DFT-r2SCAN run on S replacing Si at the coincidence-lattice interface between Si-terminated CoSi2(111) and N-terminated TaN(0001) in the WC structure, one solute atom per 0.86 nm², with TaN strained -2.2% and -2.2% to fit a 7:12 surface-cell match at 10.9° rotation (remark: not checked against measurements; an idealized interface, with no sites tried inside the TaN; a lower structure may exist; the clean interface may be only metastable; the conductor would break within itself first; the fracture surfaces are metastable) finished: surface segregation energy of a substitutional solute from bulk CoSi2 onto the CoSi2 fracture surface (< 0 when bound) = -2.01 eV
r2SCAN+rVV10 run on S substituting for Co at the coincidence interface of Si-terminated CoSi2(111) with two sheets of graphene, one solute atom per 1.10 nm², matched at 3:7 surface cells, rotated by 10.9°, graphene strained by 0.1% and 0.1% (remark: not checked against measurements; an idealized interface, with no sites tried inside the graphene) finished: free-surface segregation energy from a substitutional site in bulk CoSi2 (negative if bound) (solute on the graphene fracture surface) = 2.25 eV
DFT-r2SCAN run on C_Si at the CoSi2(111)/Ru(0001) coincidence interface (Si-terminated CoSi2), 1 solute per 0.86 nm², 7:13 surface unit cell match, twist angle 5.2°, Ru strain 2% and 2% (remark: not checked against measurements; an idealized interface, with no sites tried inside the Ru; the conductor would break within itself first) finished: free-surface segregation energy from a substitutional site in bulk CoSi2 (negative if bound) (solute on the Ru fracture surface) = -1.87 eV
DFT-r2SCAN run on Al_Si substitutional defect at the coincidence-site-lattice interface of Si-terminated CoSi2(111) with β-phase Si3N4(0001), one solute atom per 0.49 nm², with Si3N4 strained -1.2% and -1.2% to fit a 4:1 surface-cell match at 0° rotation (remark: not checked against measurements; an idealized interface, with no sites tried inside the Si3N4; the fracture surfaces are metastable; includes a transfer of charge that parted faces wouldn't have) finished: E_seg^surf for solute left on Si3N4 after separation (reference: substitutional site in bulk CoSi2, negative if bound) = 1.07 eV
DFT-r2SCAN run on P_Si at the CoSi2(111)/Ti(0001) coincidence interface (Si-terminated CoSi2), 1 solute per 0.86 nm², 7:12 surface unit cell match, twist angle 10.9°, Ti strain -2.2% and -2.2% (remark: not checked against measurements; an idealized interface, with no sites tried inside the Ti; the partner has distorted; the fracture surfaces are metastable; the host has moments that may be an artifact; the interface was relaxed in a higher electronic state; the conductor would break within itself first) finished: free-surface segregation energy from a substitutional site in bulk CoSi2 (negative if bound) (solute on the Ti fracture surface) = -0.55 eV